DFT results

otherwise H-terminated Si(110), reaction Ga(CH3)3(g) → Ga(CH3)2* + CH3* (dissociative adsorption) at two bonded surface atoms (bare Si and bare Si), 1.25 nm² supercell; rev-vdW-DF2//r2SCAN+rVV10 (remark: not checked against measurements); adsorption energy of the reactant before it reacts (negative values mean binding): -0.66 eV; reaction energy relative to the separated reactants: -2.64 eV
α-cristobalite SiO2(101) with 4.9 Q3 silanols (single Si-OH) per nm², reaction O-HfCl3* + iPrOH → O-HfCl2(OiPr)* + HCl (co-reactant's ligand exchange; following O-H* + HfCl4 → O-HfCl3* + HCl; the grafted Hf is bonded to one O and one OH of the surface), 1.63 nm² supercell; RPBE//r2SCAN+rVV10 (remark: not checked against measurements); adsorption energy of the reactant before it reacts (negative values mean binding): -0.30 eV; energy change on going from the separated reactants to the separated products: 0.32 eV; reaction energy ΔE, separated reactants → separated products, at the most favorable site found: 0.17 eV; energy of reaction from isolated reactants to adsorbed products, before any product desorbs: 0.30 eV; energy needed to release the adsorbed product into the gas phase: 0.02 eV